Sc$_{4}$Y$_{3}$SrS$_{8}$ (space group P2/m) was studied in r2SCAN, where its mean atomic volume equals 19.9 Å³/atom.
Pt$_{4}$Sr$_{5}$Sb$_{4}$Cl$_{2}$ (space group R$\bar{3}$m) was studied in r²SCAN+rVV10, where its average surface energy of the equilibrium crystal shape equals 0.36 J/m^2, its fraction of the Wulff shape covered by the predominant {hkl} family equals 73 %, its equilibrium crystal shape (ECS) flatness equals 4.86, its crystal elongation from the Wulff construction equals 1, its sphericity Ψ of the equilibrium particle shape equals 0.61 and its formation energy ΔE$_{f}$ for a 5 nm crystallite equals -1.278 eV atom⁻¹.